Calculated properties

compound, space group, case, method, remark, result
amorphous gallium zinc oxide with an atomic Ga:Zn ratio of 1:5, -, "O atom (bonded to 3 Ga; 2.70 Å from the defect) at an O vacancy (charge 0; the missing O was bonded to 2 Ga and 1 Zn; nearest metals Ga at 1.5 Å, Ga at 1.5 Å, Zn at 2.1 Å, Zn at 3.0 Å and Zn at 3.4 Å)", HSE06 on r2SCAN geometries, such values missed their lab check; a learned potential made the glass, quadrupole coupling C_Q of ¹⁷O 6.28 MHz
amorphous In2O3 (a-In2O3), -, "O atom (bonded to 4 In; 2.86 Å from the defect) at interstitial H (charge -1; as H on metal; nearest metals In at 1.7 Å, In at 2.2 Å, In at 2.6 Å, In at 2.8 Å and In at 2.9 Å)", HSE06 on r2SCAN geometries, "such values missed their lab check; a learned potential made the glass; usually not the lowest form at this charge; the sign means little, as η is near 1", quadrupole coupling C_Q of ¹⁷O 1.24 MHz
amorphous indium zinc oxide with an atomic In:Zn ratio of 5:1, -, "In atom (bonded to 5 O; 3.58 Å from the defect) at interstitial H (charge +1; as a hydroxyl; nearest metals Zn at 2.4 Å, In at 2.6 Å, In at 2.7 Å, In at 3.0 Å and In at 3.1 Å)", HSE06 on r2SCAN geometries, "such values missed their lab check, which had only other elements; a learned potential made the glass; the sign means little, as η is near 1", quadrupole coupling C_Q of ¹¹⁵In 193 MHz
"short-circuit capacitor model of (001) HfO2 in the monoclinic P21/c structure, contacted on both sides by IrO2(100) with O termination", -, "8 cation planes thick, clamped to the polar phase's lattice, twofold axis a along the polar phase's long axis, rutile IrO2 strained to fit the film, abrupt single-domain model", r2SCAN+rVV10, not checked against measurements; the electrode is strained by up to 5.1%; an electrode reconstructed, out-of-plane zero-field polarization of the structure in the film's middle (counted from cubic fluorite) 1.3 μC/cm²; electric displacement field in the film's middle 2.0 μC/cm²; out-of-plane strain in the film's middle (relative to the bulk at the same in-plane lattice) 0.4 %
"hydroxylated monoclinic ZrO2(-111), with 4.5 bridging OH per nm²", -, "ordered monolayer of the silanetriol C4H12O3Si (O-H* + R-Si(OH)3 → O-Si(OH)2R* + H2O, R = butyl), 4.51 molecules per nm², 2 per cell", rev-vdW-DF2, this kind of calculation missed its lab check; the silanes aren't cross-linked; includes a rearrangement of the surface, "monolayer thickness (from the uncoated surface's top atom to the molecules', not counting H) 6.4 Å"
Mg at an Zr site in a-Ru50Zr50, -, "sample mean, one value per site", RPBE on r2SCAN geometries, not checked against measurements; a learned potential made the glass; only 1 site gave a value; sites were chosen for an easy hop of the host's atom, binding energy to a neighbouring Zr vacancy (positive if they attract) 0.01 eV; barrier to hop into a neighbouring Zr vacancy 0.21 eV
adjacent Zr-on-Mo and O-on-S substitution pair in suspended monolayer 2H-MoS2, -, -, HSE06, such values missed their lab check, transition level above valence band (-1/-2) 1.95 eV; transition level below conduction band (-1/-2) 0.28 eV; transition level relative to the vacuum level (-1/-2) -4.43 eV
amorphous SiO2 surface bearing 1.4 free OH groups per square nanometer, -, "etch step (*O)SiF3 + H2O(g) → *OH + SiF3(OH)(g) (H2O breaking the last Si-O back bond; once the site has reacted with 2 HF), at the Si atom initially coordinated to three F at 1.56, 1.57 and 1.58 Å and one O at 1.59 Å, breaking the 1.59 Å bond, 1.45 nm² supercell", HSE06-D3(BJ)//r2SCAN+rVV10, "not checked against measurements; one patch of a glass that a learned potential made; one site of one small amorphous model; the surface is metastable, as it has a lower form", "adsorption energy before reaction (negative if bound) -0.52 eV; reaction energy (from the separated reactants to the separated products) 0.35 eV; reaction energy (from the separated reactants to the separated products, at the best site found) 0.28 eV; reaction energy (from the separated reactants to the adsorbed products, before desorption) -0.46 eV; desorption energy of the gaseous product 0.81 eV"
zinc blende gallium monoarsenide, -, "nearest-neighbor H(i)–As(Ga) pair, μ_tot(q = +1) = 0 μB, μ_tot(q = 0) = 1 μB, q = +1 in a metastable atomic configuration", DD-r2SCAN, one charge is never the lowest (negative U); such values missed their lab check, vertical emission energy if radiative (electron capture at charge +1) 0.63 eV; vertical photoionization energy (electron release from charge 0) 0.88 eV; vertical emission energy if radiative (hole capture at charge 0) 0.47 eV; vertical photoionization energy (hole release from charge +1) 0.72 eV
zinc blende carborundum, -, "point defect Au(Si), uncharged, 3 unpaired e⁻", r2SCAN + T-matrix, not checked against measurements; leaves out scattering by the defect's spin or reorientation, "lowest resonant phonon-scattering frequency (sharp or broad, from the scattering phase shifts) 3.0 THz"
"freestanding (010)-oriented HfO2 thin film 6 cation layers thick, cut from the ferroelectric orthorhombic Pca2_1 phase", -, "polar axis [001], H2O-covered surfaces (1 H2O/26 Å² each)", r2SCAN+rVV10, this method missed its lab check; the bare film is only metastable, "energy change from the bare film (per H2O taken up, negative if favorable) -2.136 eV"
hydrogenated a-C containing 36 atom % H (C96H54 supercell), -, "reaction C=C + NH3 → C(NH2)-CH of one molecule with one C=C bond, at one 1.35 Å bond picked as typical, with the attacked C bonded to 3 C, and the double bond's other C to 1 H and 2 C at angles of 120° and 124° to the bond", r2SCAN+rVV10, this method missed its lab check on reaction energies; the glass is a bond-switching model, "free energy of reaction (each gas at 1 bar, 25 °C) 1.42 eV; free energy of reaction (each gas at 1 bar, 400 °C) 2.11 eV; free energy of reaction (each gas at 1 bar, 900 °C) 3.00 eV"
α-gallium mononitride, -, "nearest-neighbor Zn(Ga)–Li(Ga) pair, charge -1, spin 1, about Cs symmetry, nucleus: N with 2 Ga at 1.92 Å, 1 Zn at 2.00 Å and 1 Li at 2.19 Å, 3.56 Å from the atom with the most spin", DD-PBE0 on HSE06 geometries, -, isotropic ¹⁴N hyperfine coupling a 11.4 MHz; axial ¹⁴N hyperfine coupling b (A∥ = a + 2b) 16.9 MHz; quadrupole coupling eQVzz/h of ¹⁴N 4.32 MHz; net spin on the atom (in its Voronoi cell) 0.737 electrons
amorphous In-Ga-Zn oxide (In:Ga:Zn = 1:1:4), -, "Zn atom (bonded to 3 O; to 4 O without the defect; 1.66 Å from the defect) at an O vacancy (charge 0; the missing O was bonded to 4 Zn; nearest metals Zn at 1.6 Å, Zn at 1.7 Å, Zn at 1.8 Å, Zn at 1.8 Å and Ga at 3.5 Å)", r2SCAN, "such values missed their lab check; a learned potential made the glass; the sign means little, as η is near 1", quadrupole coupling C_Q of ⁶⁷Zn 11.3 MHz; field-gradient asymmetry η 0.94
amorphous In-Ga-Zn oxide (In:Ga:Zn = 3:2:1), -, "In atom (bonded to 5 O; 3.17 Å from the defect) at interstitial H (charge -1; as a hydroxyl; nearest metals Ga at 2.4 Å, In at 2.8 Å, In at 3.0 Å, In at 3.2 Å and Ga at 3.2 Å)", HSE06 on r2SCAN geometries, "such values missed their lab check, which had only other elements; a learned potential made the glass; it may ionize in a larger cell; metals trap two of the electrons, and in HSE06 such forms are almost never as stable as charge +1; includes a lasting rearrangement of the glass", quadrupole coupling C_Q of ¹¹⁵In 214 MHz
zinc blende gallium monophosphide, F-43m, "point defect Mn(Ga), M_tot = 4 μ_B at q = 0, M_tot = 5 μ_B at q = -1", HISS + one-dimensional multiphonon theory with HSE06 coupling, "from an extrapolated curve; other routes probably dominate; such values missed their lab check badly, and real capture can be far faster", direct multiphonon capture cross-section at 300 K (hole capture at charge -1) 5.6e-14 cm²
ordered Hf0.5Zr0.5O2, Pc, "nearest-neighbor F(O)–F(O) pair, polar orthorhombic phase, Hf and Zr in alternate (001) planes, charge +1, spin 1/2, on the O site with 1 Hf and 2 Zr at a mean 2.11 Å and the O site with 2 Hf and 1 Zr at a mean 2.11 Å, about C1 symmetry, nucleus: O with 2 Hf at 2.02 to 2.15 Å and 1 Zr at 2.14 Å, 3.52 Å from the atom with the most spin", r2SCAN on HSE06 geometries, this charge is never the stable one; in a test radical the isotropic part was over 25% off the all-electron value, isotropic ¹⁷O hyperfine coupling a -18.4 MHz; axial ¹⁷O hyperfine coupling b (A∥ = a + 2b) -2.52 MHz
"HF2⁻ attack on the Ge-Ge bond of Ge(OH)-Ge in water, at a corner site of a ten-atom Ge cluster capped with H that models a Ge(111) surface", -, "plus 3 explicit H2O, etchant conc. 1 M, proceeding associatively", ωB97M-V/C-PCM//B3LYP-D4, this method missed its lab check, "Gibbs energy of the reactant complex relative to the separated reactants (25 °C) 30.0 kJ/mol; Gibbs energy of the first transition state relative to the separated reactants (Ge-F forms and H transfer, 25 °C) 101.4 kJ/mol; Gibbs energy of the first intermediate relative to the separated reactants (adduct, 25 °C) 97.5 kJ/mol; Gibbs energy of the second intermediate relative to the separated reactants (with the bond broken and a new group on the center, 25 °C) 98.9 kJ/mol; Gibbs energy of the third intermediate relative to the separated reactants (with the bond broken and a new group on the center, 25 °C) 139.0 kJ/mol; Gibbs energy of the product complex relative to the separated reactants (25 °C) 44.6 kJ/mol"
bare Ru(0001), -, "band of the Al-C stretch of CH3 bonded to Al (one mode per cell) at the reacting site before the step AlMe2* → AlMe* + Me* (earlier: AlMe3 monomer dissociates at its bond to Me), 1.0 nm² cell", PBEsol, "one Me had left the Al atom beforehand, which the equation doesn't show; other bonds also changed, which the equation doesn't show", mean length of the stretching bonds 1.956 Å
Zn_3 on clean Ge(100)-p(2×2) with buckled dimers, -, "minimum-energy configuration found, non-reacted with the surface", r2SCAN+rVV10, this method missed its lab check; may include a change of the surface itself, binding energy per atom against isolated adatoms (positive if bound) 0.23 eV; energy to detach one atom as an isolated adatom 0.43 eV; energy per atom relative to the bulk metal 0.21 eV; binding energy per atom against free atoms (positive if bound) 1.48 eV
amorphous indium gallium oxide with an atomic In:Ga ratio of 3:1, -, "O atom (neighbours Ga at 1.87 Å (which has 4 O), Ga at 1.94 Å (3 O), In at 2.21 Å (6 O); 3.27 Å from the defect) at an O vacancy (charge 0; the missing O was bonded to 2 In and 2 Ga; nearest metals Ga at 1.5 Å, Ga at 1.7 Å, In at 2.5 Å, In at 2.7 Å and In at 3.6 Å)", LAK ΔSCF on r2SCAN geometries, not checked against measurements; a learned potential made the glass, core-level O 1s binding-energy shift (relative to its element's mean in the defect-free film) 0.19 eV
wurtzite AlN, P63mc, "Li on Al's site, charge -1, spin 1/2, about C3v symmetry, nucleus: Al with 4 N at 1.82 to 1.92 Å, 3.77 Å from the atom with the most spin, mean of 6 alike", HSE06, the isotropic part lacks core polarization, isotropic ²⁷Al hyperfine coupling a -1.39 MHz; axial ²⁷Al hyperfine coupling b (A∥ = a + 2b) 0.33 MHz
amorphous In-Ga-Zn-O (In:Ga:Zn = 3:1:1), -, "O atom (bonded to 3 In and 1 Ga; 2.49 Å from the defect) at an O vacancy holding two H (charge 0; as two H on metals; the missing O was bonded to 3 In and 1 Zn; nearest metals In at 2.1 Å, In at 2.1 Å, Zn at 2.3 Å, In at 2.5 Å and Zn at 2.9 Å)", r2SCAN, such values missed their lab check; a learned potential made the glass, quadrupole coupling C_Q of ¹⁷O 1.86 MHz; field-gradient asymmetry η 0.72
cubic yttrium sesquioxide, Ia-3, "point defect Ni(Y), charge 0, spin 1/2, on the Y site with 6 O at a mean 2.28 Å, about Ci symmetry, nucleus: O with 1 Ni at 2.00 Å and 3 Y at 2.34 to 2.35 Å, 2.0 Å from the atom with the most spin, mean of 2 alike", HSE06, -, isotropic ¹⁷O hyperfine coupling a -3.37 MHz; axial ¹⁷O hyperfine coupling b (A∥ = a + 2b) 8.61 MHz; quadrupole coupling eQVzz/h of ¹⁷O -6.11 MHz; field-gradient asymmetry η 0.20; net spin on the atom (in its Voronoi cell) -0.064 electrons; net p spin on the atom (in its PAW sphere) -0.055 electrons
amorphous In-Ga-Zn-O (In:Ga:Zn = 10:1:1), -, "Zn atom (bonded to 4 O; to 5 O without the defect; 2.41 Å from the defect) at an O vacancy with one H 2.1 Å away (charge -1; as H on metal; the missing O was bonded to 3 In and 1 Zn; the metals nearest to the vacant site are In at 1.6 Å, In at 1.8 Å, Zn at 2.4 Å, In at 2.8 Å and In at 3.5 Å)", r2SCAN, "such values missed their lab check; a learned potential made the glass; it may ionize in a larger cell; metals trap two of the electrons, and in HSE06 such forms are almost never as stable as charge +1", quadrupole coupling C_Q of ⁶⁷Zn 24.9 MHz; field-gradient asymmetry η 0.42
Nb4N3, I4/mmm, "dissolved Li, rich limits set by the pure elements or spontaneous vacancies, ignoring other compounds", optB86b-vdW on r2SCAN geometries, not checked against measurements, "equilibrium activation energy of diffusion as an interstitial, from its most stable site (Nb-rich) 4.73 eV; equilibrium activation energy of diffusion as an interstitial, from its most stable site (N-rich) 6.74 eV"
H-terminated Si(110) (one H per top Si atom) with 7.2 H per nm² replaced by I, -, "reaction H(surface) + 1/2 I2(g) → I(surface) + 1/2 H2(g), cell area 1.25 nm²", rev-vdW-DF2//r2SCAN+rVV10, "r2SCAN+rVV10 missed its lab check on metals; a rebuilt layer, which a real surface needn't reach", mean reaction energy (from zero up to this coverage) -0.66 eV
TiN(001)/a-Ta2O5/TiN(001) stack with 5.2 extra O atoms per nm², -, Ta atom (bonded to 1 N at 1.88 Å and 4 O at 1.90 to 2.04 Å; bonded to the added N; 3.8 Å into the amorphous Ta2O5 from the electrode's outer plane) at N on O's site (2.0 Å into the amorphous Ta2O5 from the electrode's outer plane) in a stack, LAK ΔSCF on r2SCAN geometries, atoms' shifts narrowly missed their lab check; one small model of the interface; the oxide's binding energies are probably too high, "difference of the Ta 4f binding energy from that of gaseous TaF5 (the solid's counted from the Fermi level, and the gas's from the vacuum level) -10.60 eV"
Si–O bond-breaking reaction of the SiO2 model cluster Si(OH)F2-OSiH3 with AcOH in water, -, "plus 3 explicit H2O, etchant conc. 1 M, proceeding associatively", r2SCAN-D4/SMD//B3LYP-D4, this method missed its lab check, Gibbs energy of the product complex relative to the separated reactants (25 °C) 37.8 kJ/mol
non-crystalline GeSe, -, "reaction Ge-Se + H2O → Ge-OH + H-Se of one molecule with one Ge-Se bond, for a representative 2.37 Å Ge–Se bond, attacked Ge coordinated by 2 Se and 2 Ge, leaving Se by 2 Ge, Ge–Se–Ge angle 107°", r2SCAN on r2SCAN+rVV10 geometries, not checked against measurements; a learned potential made the glass; other bonds change too, energy of the molecule beside the bond before it reacts (relative to the free gas and the empty glass) 0.70 eV
hydrogenated amorphous silicon carbide (SiC:H) with 42% H (modelled as Si40C44H60), -, "reaction Si-CH3 + H2S → Si-SH + CH4 of one molecule with one Si-CH3 bond, at one 1.89 Å bond picked as typical, with the attacked Si bonded to 4 C, and the leaving C to 3 H and 1 Si at angles of 111°, 111° and 112° to the bond", PBE0-D3(BJ) on r2SCAN+rVV10 geometries, the same calculation in r2SCAN+rVV10 missed its lab check on reaction energies; the glass is a bond-switching model, "reaction energy (from the free gas and the empty glass, with the by-product removed to the gas, negative if favourable) -0.95 eV"
non-crystalline ZrSiO4, -, "one Kr atom, guest in the most stable position of one cell, its centre 2.75 Å from the nearest atom of the empty glass, nearest guest–host pair Kr–O at 2.93 Å", r2SCAN+rVV10, not checked against measurements; a learned potential made the glass, "solution energy (from the free gas, negative if bound) -0.02 eV; zero-point correction to the solution energy 0.01 eV"